Calculated properties

| formula | space group | method | result |
|---|---|---|---|
| Cs2PtSTe | Imm2 | HSE06 | unit cell dimension a 3.864 angstrom; b 11.04 angstrom; lattice parameter c 7.997 angstrom; volumetric mass density 6.044 g cm⁻³; avg. NN distance rNN 2.909 angstrom; mean nearest-neighbour (NN) distance of tellurium for a coordination number of 2 2.613 angstrom |
| LaPt2Zn2 | Fmmm, No. 69 | HSE06 | calculated bandgap energy 0.00 eV |
| TaWMo2P4 | Amm2, No. 38 | WC | density of electronic states g(E) within roughly 0.2 eV on either side of the Fermi level 0.378 states/eV per atom |
| NaAgGa2S4 | I-4, No. 82 | HSE06 | lowest optical-branch frequency at the BZ center (negative for an imaginary mode) 56.08 cm^-1 |